First-principles data

At the ωB97M-V//ωB97X-D3(BJ) level, the gas-phase ion-pair formation e⁻ + InMe2(OH) → InMe2⁺ + OH⁻ + e⁻ (remark: not checked against measurements) shows a thermochemical threshold energy at 0 K of 8.10 eV.

At the rev-vdW-DF2 level, the band of the antisymmetric N-H stretch of NH2 bonded to Si (one mode per cell) at the reacting site after the step NH3(g) → NH2* + H* (at two bonded surface atoms (bare Si and bare Si)) on otherwise H-terminated Si(110) (lateral cell size 1.3 nm²) (remark: the product may have lower forms) shows a harmonic wavenumber of 3477 cm-1.

At the rev-vdW-DF2//r2SCAN+rVV10 level, the reaction Co* + Hacac(g) → Co(acac)* + H* (on O) at a top Co atom (originally bonded to 5 O) on adsorbate-free CoO(100) (lateral cell area of 1.42 nm²) (remark: not checked against measurements; its electronic state is in doubt) shows a reaction energy of the ligand's uptake of -1.29 eV.

At the one-shot HSE06 on r2SCAN+rVV10 orbitals and geometries level, a free-standing (001) film of 4 cation layers cut from polar orthorhombic (Pca21) ZrO2 (polar axis c, 1×2 cell, with 1 × (O²⁻ added on the positive face and O²⁻ taken off on the negative face) per 53 Å² cell) (remark: not checked against measurements; it may have no barrier to the lower form; rough, as the bare film leaves this phase; only metastable) shows an energy change from the bare film (per pair of charges put on the faces, negative if favorable) of 2.966 eV.

At the r2SCAN ΔSCF on r2SCAN+rVV10 geometries level, an Al atom (bonded to 2 C and 2 Cl; one of 2 alike) of gaseous chlorodimethylaluminium dimer ([AlMe2Cl]2) (free molecule) (remark: its lab check passed, but lacked some of these elements; its calibration, in a metal, may not carry over) shows a core-level Al 2p3/2 binding energy (from the vacuum level, calibrated to one measured line) of 80.08 eV.

According to PBEsol on rescaled r2SCAN geometries, a freestanding 1.79 nm (110) film of W in Im-3m, cubic (number of atomic layers: 8, T: 300 K, transport axis: [1-1-1]) (remark: not checked against measurements) has a ballistic conductance per width (Fermi level shifted by -0.2 eV) of 23.9 G₀/nm, a ballistic conductance per width (Fermi level shifted by -0.1 eV) of 23.7 G₀/nm, a ballistic conductance per width (Fermi level shifted by +0.1 eV) of 27.0 G₀/nm and a ballistic conductance per width (Fermi level shifted by +0.2 eV) of 28.9 G₀/nm.

At the DFT-r2SCAN level, an O vacancy in amorphous In-Ga-Zn oxide (In:Ga:Zn = 2:1:3) (162-atom sample no. 4, Fermi level at the conduction band minimum, against ½O2) (remark: a learned potential made the glass; not checked against measurements) shows a formation energy at the most stable site (charge 0) of 2.73 eV.

At the ωB97X-D3(BJ) level, the exchange reaction Ga(CH3)3(g) + SiCl4(g) → Ga(CH3)2Cl(g) + SiCl3CH3(g) shows a reaction entropy at 298 K and 1 bar of 11.3 J/(mol K) and a zero-point contribution to the reaction enthalpy of 4.5 kJ/mol.

According to r2SCAN+rVV10, wurtzite GaN with Zn on 8.33% of the cation sites and Ge on 8.33% of the cation sites (stress-free, one quasi-random Ga40Zn4Ge4N48 cell) has a volume per cation site of 22.67 Å³, a c/a ratio of 1.630 and a mean internal parameter u of 0.3768.

At the transition-state theory on rev-vdW-DF2//r2SCAN+rVV10 level, the reaction N-[C4H8O]* + Hf(NMe2)4 → N-Hf(NMe2)3* + [C4H8O]NMe2* (Hf(NMe2)4 = tetrakis(dimethylamido)hafnium) at a full inhibitor layer of butanal (bound by butanal → C4H8O*; 0.9 per nm²) on amorphous Si3N4 surface with 4.3 NH2 nm⁻² and 4.3 NH nm⁻² (surface cell area 1.16 nm², p = 10 Pa) (remark: not checked against measurements; its edge-sharing tetrahedra may be unusually reactive; one patch of a glass that a learned potential made; the product can fall back, so it assumes a further step that takes 1 s; the slab has a lower form; with estimated vibrations) shows a log10 of the net rate per site in s⁻¹, ignoring competing reactions (150 °C) of -24.0, a log10 of the net rate per site in s⁻¹, ignoring competing reactions (250 °C) of -20.9 and a log10 of the net rate per site in s⁻¹, ignoring competing reactions (350 °C) of -20.0.

According to DFT-r2SCAN, an In atom (bonded to 5 O; to 6 O without the defect; 2.83 Å from the defect) at an O vacancy holding one H (charge -1; as H on metal; the missing O was bonded to 2 In, 1 Ga and 1 Zn; nearest metals In at 1.5 Å, In at 1.8 Å, In at 2.6 Å, In at 2.8 Å and Ga at 3.4 Å) in amorphous In-Ga-Zn-O (In:Ga:Zn = 2:3:1) (remark: such values missed their lab check, which had only other elements; a learned potential made the glass; metals trap two of the electrons, and in HSE06 such forms are almost never as stable as charge +1) has a quadrupole coupling C_Q of ¹¹⁵In of -220 MHz and a field-gradient asymmetry η of 0.41.

According to RPBE ΔSCF on r2SCAN+rVV10 geometries, a surface Ru atom (bonded to 6 Al and 4 Ru, and to 2 O and Ru of the adsorbate; 0.1 Å above the adsorbate-free surface's top heavy atom; one of 2 alike) beside intact adsorbed RuO4 on bare RuAl (110) substrate (coverage 1.00 × 10¹⁴ cm⁻²) (remark: its lab check passed, but had no case like this; partly dissociated, with a bond stretched by over 18%; its calibration, in a metal, may not carry over; at best metastable, as a reacted form is lower) has a core-level Ru 3d5/2 binding energy (from the Fermi level, calibrated to one measured line) of 279.46 eV.

At the r2SCAN ΔSCF on r2SCAN+rVV10 geometries level, an F atom (bonded to Hf; accepting an H bond from O; one of 3 alike) of intact adsorbed HfF4 on hydroxylated α-Al2O3(0001) (15.3 bridging OH/nm²) (coverage 0.73 × 10¹⁴ cm⁻²) (remark: its lab check passed, but had no case like this) shows a core-level F 1s binding energy (from the vacuum level of the adsorbate-free surface, calibrated to one measured line) of 688.23 eV.

According to PBE0-D3(BJ)//ωB97X-D3(BJ), gaseous MoClBr4 (name: tetrabromochloromolybdenum) (remark: not checked against measurements; a ground state's spin is unsure) has an adiabatic ionization energy of 8.81 eV.

At the r2SCAN+rVV10 level, an Ir self-adatom on Ir(111) with 25 at.% Mo in the outermost layer (remark: this method missed its lab check on metal adatoms; the added element's arrangement is assumed) shows an adsorption energy from the free atom (negative if bound) of -6.097 eV.

According to LAK + Boltzmann transport with a constant mean free path, HfCuSi in Pnma, orthorhombic (DFT-r2SCAN optimised structure, b0 < a0 < c0) (remark: the same calculation in r2SCAN missed its lab check) has an apparent carrier density from the size of the mean Hall coefficient at 295 K of 2.21 ×10²² cm⁻³ and a Hall mobility at 295 K per nm of mean free path of 1.54 cm²/(V s).

At the r2SCAN+rVV10//rev-vdW-DF2 level, the dissociation of adsorbed TiCl4 into adsorbed TiCl3 and Cl on the N/Ti-terminated TiN(100) surface (remark: the same calculation in rev-vdW-DF2 missed its lab check) shows an activation barrier from the adsorbed reactant of 1.30 eV and an energy of the transition state relative to the gas-phase reactant of -3.08 eV.

At the r2SCAN+rVV10 level, the reaction SiHCl(g) → SiHCl* (addition to dangling bonds; the Si atom bridges the two sites) at an atom of a step's edge and a top atom bonded to it (bare C and bare Si) on H-covered 4H-SiC(0001) with bilayer steps, apart from the reacting sites (2.62 nm² slab cell) shows a length of the new Si-C bond in the product of 1.91 Å and a length of the new Si-Si bond in the product of 2.25 Å.

According to RPBE//PBE0-D3(BJ), the gas-phase reaction Pt(MeCp)(CH3)3 → Pt(MeCp)(CH2)(CH3) + CH4 (remark: not checked against measurements) has a reaction enthalpy at 298 K of 38.6 kJ/mol.

According to transition-state theory on PBE0-D3(BJ) on r2SCAN+rVV10 geometries, one H2 molecule in porous organosilicate glass (SiCOH) with two methyl groups to three Si (modelled as Si27C18O45H54) (remark: not checked against measurements; the glass is a bond-switching model; may be far too high, as there is hardly a barrier; uncertain by an order of magnitude or more; a real film may be far more permeable; in some cells a lower path may be missing, or the gas only turns or shifts at the saddle, or the top is approximate, as no saddle converged, or one of the path's saddles is unconfirmed, so the barrier may be too low) has a log10 of the permeability in mol/(m s Pa) (dilute gas, 25 °C, median over 5 cells) of -10.9, a log10 of the permeability in mol/(m s Pa) (dilute gas, 200 °C, median over 5 cells) of -11.0 and a log10 of the permeability in mol/(m s Pa) (dilute gas, 400 °C, median over 5 cells) of -11.0.

At the r2SCAN with spin–orbit coupling + Boltzmann transport with a constant mean free path level, HgTaS2 in R-3m, rhombohedral (r²SCAN geometry) (remark: the same calculation in r2SCAN missed its lab check; without dispersion, so weakly bound layers or chains may lie too far apart; the lattice has imaginary phonons at 295 K in one or more functionals; so anisotropic that a polycrystal's value can lie far from the mean) shows an apparent carrier density from the size of the mean Hall coefficient at 295 K of 2.27 ×10²² cm⁻³ and a Hall mobility at 295 K per nm of mean free path of 1.40 cm²/(V s).

According to DD-r2SCAN, Te substituting for O (TeO) in monoclinic HfO2 (on O bonded to 3 Hf at 2.08 Å on average, magnetization 1 μB per cell at charge +1 and 0 μB per cell at charge 0) (remark: it has rearranged away from the named sites; one charge is never the lowest (negative U); such values missed their lab check) has a relaxation energy (charge +1, from the geometry of charge 0) of 1.00 eV, a Huang Rhys factor (charge +1, from the geometry of charge 0) of 37, an effective phonon energy (charge +1, along the +1/0 configuration coordinate) of 21 meV, a relaxation energy (charge 0, from the geometry of charge +1) of 1.16 eV, a Huang Rhys factor (charge 0, from the geometry of charge +1) of 42 and an effective phonon energy (charge 0, along the +1/0 configuration coordinate) of 23 meV.

According to DD-PBE0, an interstitial N2 molecule in amorphous In-Ga-Zn oxide (In:Ga:Zn = 10:1:1) (at a site beside a void where it rests at charge 0 as an N2 molecule, with N bonded to Zn at 2.47 Å, and N bonded to In at 2.63 Å, Fermi level at the conduction band minimum, against N2 gas) (remark: a learned potential made the glass; not checked against measurements; without dispersion; one site in one model) has a formation energy (charge 0) of 1.19 eV.

At the DFT-r2SCAN level, Mg and Ta co-doped wurtzite AlN (25% and 12.5% of cation sites, respectively) ((0001) film, -2% biaxial strain, one Al30Mg12Ta6N48 SQS) (remark: not checked against measurements) shows a longitudinal sound speed along c at open circuit of 8.33 km/s.

At the r2SCAN with HSE06 band edges level, Sb substituting for Y (SbY) in YAl3N4 in Cm, monoclinic (ordered alloy) (remark: such peaks were too low in GaN) shows an emission peak if radiative (hole capture at charge +1) of 1.46 eV.

According to HSE06 + Boltzmann transport with a constant mean free path, Lu3Ni7B2 in P6_3/mmc, hexagonal (r²SCAN geometry) (remark: not checked against measurements) has a transverse orbital magnetoresistance Δρ/ρ (averaged over three axes, with field times mean free path at 100 T nm) of 1.6 %, a transverse orbital magnetoresistance Δρ/ρ (averaged over three axes, with field times mean free path at 1000 T nm) of 46 %, a longitudinal orbital magnetoresistance Δρ/ρ (averaged over three axes, with field times mean free path at 100 T nm) of 0.67 % and a longitudinal orbital magnetoresistance Δρ/ρ (averaged over three axes, with field times mean free path at 1000 T nm) of 13 %.

According to HISS + transition-state theory with a kT/h prefactor, a Ge dangling bond backed by two Si and one Ge near the interface of SiO2 on relaxed Si0.25Ge0.75(001) (0.9 Å into the Si0.25Ge0.75 from interface 1, total charge +1, reaction: Ge-H + H on an anion → bare Ge + H2) (remark: one path at one site in one model; the reactants have a lower arrangement; the same calculation in HSE06 missed its lab check) has a log10 of the zero-point-corrected forward rate per second (at 125 °C) of 9.3 and a log10 of the zero-point-corrected forward rate per second (at 400 °C) of 11.0.

According to rev-vdW-DF2 on r2SCAN+rVV10 geometries, the reaction B-N + HF → B-F + H-N of one molecule with one B-N bond in SiBCN (amorphous, 8 at% H, model formula Si28B24N54C8H10) (representative scissile bond of 1.43 Å, attacked B center 3-fold coordinated by N, departing N 3-fold by B, angled 111° and 123° from that bond) (remark: not checked against measurements; the glass is a bond-switching model; this glass's gap and easiest reactions may be those of defects) has an energy of the molecule beside the bond before it reacts (relative to the free gas and the empty glass) of -0.80 eV.

At the transition-state theory with Eckart tunneling on CCSD(T)//ωB97X-D3(BJ) level, the gas-phase reaction NH3 + SiCl(OSiH3)3 → HCl + Si(NH2)(OSiH3)3 (second reactant: a molecular model of a chloride; surface modeled: silica) (remark: not checked against measurements) shows a log10 of the rate constant in cm³ molecule⁻¹ s⁻¹ (100 °C, high-pressure limit) of -21.9, a log10 of the rate constant in cm³ molecule⁻¹ s⁻¹ (200 °C, high-pressure limit) of -20.4, a log10 of the rate constant in cm³ molecule⁻¹ s⁻¹ (300 °C, high-pressure limit) of -19.3 and a log10 of the rate constant in cm³ molecule⁻¹ s⁻¹ (400 °C, high-pressure limit) of -18.6.

At the DFT-r2SCAN level, Ag substituting for Sn (AgSn) in tetragonal rutile SnO2 (remark: the spin is unsure) shows a unpaired electrons (charge +1) of 0.0, a unpaired electrons (charge 0) of 1, a unpaired electrons (charge -1) of 2, a local moment on the Ag atom (charge 0, in its PAW sphere) of 0.34 μB and a local moment on the Ag atom (charge -1, in its PAW sphere) of 0.82 μB.

At the B2GP-PLYP-D3(BJ)//ωB97X-D3(BJ) level, the gas-phase ion-pair formation e⁻ + OsF4 → OsF3⁺ + F⁻ + e⁻ (remark: not checked against measurements; a ground state's spin is unsure) shows a thermochemical threshold energy at 0 K of 10.55 eV.

According to DFT (LDA), RP Sr5Ti4O13 ((001) film at +2% biaxial strain, space group Cmc21, the ideal Ruddlesden-Popper cell's axes a ≤ b) (remark: the same calculation in r2SCAN+rVV10 missed its lab check; the cell is polar, so this may be a frozen ferroelectric's response; r2SCAN+rVV10 missed a lab check of how strain shifts anatase's soft mode) has a soft-mode frequency along a of 53 cm-1, a soft-mode frequency along b of 53 cm-1, a soft-mode frequency along c of 176 cm-1, a soft-mode share of the ionic permittivity along a of 0.13, a soft-mode share of the ionic permittivity along b of 0.13 and a soft-mode share of the ionic permittivity along c of 0.14.